VASP (PBEsol with hybrid band edges) predicts that Nb-doped MoSe2 (10^20.67 cm⁻³) grown at 1100 °C with an anion share of 1 (remark: an upper limit) has a log10 of the compensating charge per cm³ of 12.